First-principles data

Calculations on Tl2CuNiF6 (P4/mmm) with hybrid DFT (HSE06) yield a sizes of the largest moments within atomic spheres (Ni) of 1.75 μB and a sizes of the largest moments within atomic spheres (Cu) of 0.84 μB.

With hybrid DFT (HSE06), we obtain for KIr(HF2)F4 (No. 1) a sizes of the largest moments within atomic spheres (Ir) of 0.52 μB.

With hybrid DFT (HSE06), we obtain for C10H18CuN4O14P4 (No. 2) a sizes of the largest moments within atomic spheres (Cu) of 0.77 μB.

Calculations on Cs2Cu3TiF12 (No. 14) with hybrid DFT (HSE06) yield a sizes of the largest moments within atomic spheres (Cu) of 0.82 μB.

Calculations on Cs3CuCl5 (No. 72) with hybrid DFT (HSE06) yield a sizes of the largest moments within atomic spheres (Cu) of 0.70 μB.

Calculations on CuFeBr3Cl (No. 1) with hybrid DFT (HSE06) yield a sizes of the largest moments within atomic spheres (Fe) of 3.87 μB, a sizes of the largest moments within atomic spheres (Br) of 0.13 μB and a sizes of the largest moments within atomic spheres (Cl) of 0.12 μB.

With hybrid DFT (HSE06), we obtain for Rb3TiSe3 (No. 12) a sizes of the largest moments within atomic spheres (Ti) of 0.56 μB.

With hybrid DFT (HSE06), we obtain for LaMoO4 (No. 88) a sizes of the largest moments within atomic spheres (Mo) of 0.45 μB.